First-principles data

Compound & Space group & Case & Functional & Remark & Result \\
\hline
hexagonal Pd$_{2}$Si & P-62m, #189 & free-standing (0001) nanofilm (thickness 1.25 nm), 7-atomic-layer slab, Pd/Si-terminated on both sides with an as-cut spacing of 1.75 Å to the next Pd/Si layer, transport along [1-100] at 300 K & RPBE on rescaled r²SCAN geometries & not checked against measurements & ballistic electrical conductance per unit transverse length 4.06 G₀/nm; ballistic conductance per unit cross-sectional area 0.249 ×10¹⁵ S/m²; ratio of ballistic conductance per cross-sectional area to that of the bulk 0.703; relative conductivity σ/σ$_{bulk}$ (constant-τ approximation, same τ for both) 0.804 \\
amorphous In-Zn oxide (In:Zn = 1:5) & - & O atom (bonded to 1 In and 3 Zn at 1.95 to 2.16 Å), defect-free, quenched sample 3 & LAK on r²SCAN geometries & such values missed their lab check; a learned potential made the glass & ¹⁷O quadrupole coupling C_Q (eQV_zz/h) 1.23 MHz \\
amorphous In-Ga-Zn oxide (In:Ga:Zn = 2:1:3) & - & In atom (neighbours O at 2.13, 2.16, 2.18, 2.23 and 2.26 Å; H at 1.96 Å; nearest metal Zn at 3.08 Å; 1.96 Å from the defect) at an O vacancy holding two H (charge 0; as two H on metals; the missing O was bonded to 3 In and 1 Zn; nearest metals In at 2.0 Å, In at 2.1 Å, Zn at 2.5 Å, In at 2.6 Å and Zn at 3.2 Å) & LAK on r²SCAN geometries & such values missed their lab check, which had only other elements; a learned potential made the glass & ¹¹⁵In C_Q 114 MHz; electric field gradient asymmetry parameter 0.78 \\
hydroxylated (001) surface of anatase TiO$_{2}$ with 4.7 terminal OH groups per nm² & - & Ti atom (bonded to 4 Cl, and to O of the surface) of intact adsorbed TiCl4, θ = 0.78 nm⁻² & r²SCAN ΔSCF on r²SCAN+rVV10 geometries & its lab check passed, but had no case like this; the real surface's full reconstruction is left out; its calibration, in a metal, may not carry over; a bond of the surface opens; less sure, as electrons probably drifted into a level that the hole pulls down; less sure for a transition metal in a compound & BE(Ti 2p3/2) relative to E$_{vac}$ of the surface prior to adsorption (single-line experimental calibration) 463.62 eV \\
zinc-blende InP & F-43m & Cr on In's site, neutral, 3 unpaired electrons & HSE06 (partly with r²SCAN force constants) + T-matrix and Boltzmann transport & the same calculation in r2SCAN missed its lab check; leaves out scattering by the defect's spin or reorientation; rough, as its electronic state depends on the k-points; rough, as an atom is too loosely held to be harmonic & concentration of defects at which the phonon thermal conductivity at 300 K falls by 10% 5.9e+17 cm^-3; concentration of defects at which the phonon thermal conductivity at 300 K falls by 50% 1e+19 cm^-3 \\
W & Pm-3n & Ni migration by the vacancy mechanism, on W's site, paired with a vacancy of W & PBEsol on r²SCAN geometries & the same calculation in r2SCAN missed its lab check on differences between solutes & activation energy of diffusion with equilibrium vacancies 6.51 eV; E$_{a}$ for diffusion at constant c$_{v}$ 2.76 eV \\
a-InGaZnO (In:Ga:Zn = 1:2:1) & - & O atom (neighbours In at 2.14 Å (which has 5 O), In at 2.17 Å (6 O), Zn at 2.18 Å (5 O), In at 2.19 Å (6 O); 2.9 Å from the defect) at an O vacancy holding one H (charge +1; as H on metal; the missing O was bonded to 1 In and 2 Ga; nearest metals Ga at 1.7 Å, In at 2.7 Å, Ga at 2.9 Å, Ga at 3.0 Å and Zn at 3.1 Å) & DFT (r2SCAN) & not checked against measurements; a learned potential made the glass; without the cell's charged background, about 0.2 eV higher per unit of positive charge; with the core hole its sign may differ & initial-state contribution to the O 1s binding energy shift from the average over O atoms in the defect-free film -0.62 eV; initial-state oxygen 1s core-electron binding energy minus that of the same atom without the defect 0.30 eV \\
am-SiO$_{2}$ with a surface OH concentration of 4.1 per nm² & - & C atom (in a molecule with no bond to the surface; bonded to 3 H and Si; one of 2 alike) of intact adsorbed SiMe2Cl2, θ = 0.69 nm⁻² & r²SCAN on r²SCAN+rVV10 geometries & one small patch, and a learned potential made the glass; the surface is metastable, as it has a lower form & atoms-in-molecules (AIM) charge on C in the ground state -0.84 e; Bader charge on C in the core-hole state, including the charge of the hole -1.40 e; change in adsorbate Bader electron population from the ground state to the core-hole state (overestimates electron transfer) 0.05 \\
4H-SiC(000-1) passivated with hydrogen except at the sites involved & - & reaction F* + H* → HF(g) (recombinative desorption) at two neighbouring top atoms (C-F and C-H), 0.98 nm² supercell & transition-state theory on RPBE//r²SCAN+rVV10 & r2SCAN+rVV10 missed its lab check on barriers; a spin crossing wasn't calculated & log₁₀[k(1100 °C)/s⁻¹] for the barrier-crossing step 5.3; log₁₀[k(1350 °C)/s⁻¹] for the barrier-crossing step 6.8; log₁₀[k(1600 °C)/s⁻¹] for the barrier-crossing step 7.9 \\
m-HfO$_{2}$(001) between two Ti$_{3}$AlC(001) contacts & - & added C atom (bonded to 1 Al at 2.01 Å, 2 Hf at 2.11 to 2.20 Å and 2 Ti at 2.19 to 2.59 Å; 1.5 Å outside the electrode's outer plane) at C on O's site (1.5 Å outside the electrode's outer plane) in a stack & PBEsol ΔSCF on r²SCAN geometries & atoms' shifts narrowly missed their lab check; one small model of the interface; atoms move off their sites; the stack's own moments are left out & C 1s XPS peak position in binding energy (E$_{F}$ = 0, calibrated to one measured peak) 282.59 eV; C 1s BE shift vs. the mean BE inside the defect-free electrode 0.24 eV; initial-state C 1s CLS vs. the mean electrode-interior line without the defect 0.30 eV; ΔE$_{B}$(C 1s), final-state component, with zero at the mean line inside the electrode of the defect-free stack -0.06 eV \\
H interstitial in 1:1:4 (In:Ga:Zn) amorphous In-Ga-Zn oxide & - & number of atoms: 156, sample index: 1 & DD-PBE0 + transition-state theory with r²SCAN prefactors & a learned potential made the glass; the activation energy is too high, to judge by measurements & log10 diffusion coefficient (cm²/s) of the defect with charge +1 at T = 100 °C -15.6; log10 diffusion coefficient (cm²/s) of the defect with charge +1 at T = 200 °C -12.6 \\
α-Al$_{2}$O$_{3}$ & - & Bi-on-Al substitution, charge +1, spin 1/2, about C3 symmetry, nucleus: Bi with 6 O at 2.08 to 2.22 Å, part of the defect and with the most spin & DD-PBE0 on HSE06 geometries & the isotropic part lacks core polarization & isotropic hyperfine constant a$_{iso}$ of bismuth-209 31509 MHz; anisotropic ²⁰⁹Bi hyperfine constant b (A∥ = a + 2b) 43.6 MHz \\